At the r²SCAN with HSE06's shift level, amorphous Si$_{0.44}$B$_{0.36}$Y$_{0.2}$O$_{1.251}$N$_{0.313}$ (remark: a learned potential made the glass) shows a theoretical optical gap E$_{opt}$ from Tauc extrapolation of 5.23 eV and a refractive index at 633 nm of 1.691.